DFT results

compound	space group	system	experiment	method	remark	result
RuCo2GeSi2	Amm2	-	-	DFT (PBEsol)	-	spin polarisation of the electronic states near the Fermi level -29.51 %; highest spin magnetic moment among all atomic sites 0.675 μ_B
Zr4N3 (zirconium nitride)	R-3m, No. 166	-	-	PET-MAD-S 1.6 (machine-learned potential)	-	volume 14.2 Å3/atom
Nd2FeNiO6 (neodymium iron nickel oxide)	P4/mmm, No. 123	-	-	DFT (PBEsol)	-	net spin moment 0.98 μB/atom
intermetallic Ta5Pd2	I4/mmm, No. 139	-	-	r2SCAN meta-GGA	-	calculated electronic band gap 0.00 eV
infinite-layer CaFeO2	P4/mmm, No. 123	-	-	DFT-LDA	-	density of states N(E) averaged over approximately EF ± 0.2 eV 0.480 states/eV per atom; average Fermi velocity 3.538 10⁵ m/s; spin polarisation of the electronic states near the Fermi level -60.53 %; highest spin magnetic moment among all atomic sites 2.707 μ_B
SnZrSSe3	P2_1/m, No. 11	-	-	PET-OMAD-S+D3(BJ) (machine-learned potential)	without LO-TO splitting	ω_max(Γ) 304 cm^-1
Cs2HI	P4/mbm, No. 127	-	-	r2SCAN meta-GGA	-	volume 43.1 Å3/atom
Ag4Zn2TiGeS8	C2	on the lattice of Ag4Zn2TiGeSe8	-	LC-ωPBE	-	calculated minimum direct band gap 7.428 eV
Cr2Ir2Co2GaSi	P-4m2, No. 115	-	-	DFT-LDA	-	net spin moment 0.87 μB/atom
Sb2O5	C2/c	-	formation enthalpy -971.9 kJ/mol, or -1.439 eV/atom (298 K)	DFT (PBEsol)	-	ΔEf -1.29 eV per atom
Sc2IrCrO8 (scandium iridium chromium oxide)	Cmmm, No. 65	-	-	PET-OMat-S (machine-learned potential)	-	bulk elastic modulus 145 GPa
intermetallic Fe3Ru2Pt4Ni3	P2/m, No. 10	-	-	PET-OMat-S (machine-learned potential)	not the ground state; without LO-TO splitting	ω_max(Γ) 243 cm^-1